## cubic ZnTe (F4̄3m), palladium incorporated on the zinc sublattice (PdZn)
r2SCAN+rVV10 results
remark: this charge state isn't settled
nearest-neighbor Pd-Te distance (charge state +1): 2.65 Å
off-center distance of the Pd dopant, charge state +1: 0.08 Å
nearest-neighbor Pd-Te distance (charge state 0): 2.63 Å
off-center distance of the Pd dopant, charge state 0: 0.14 Å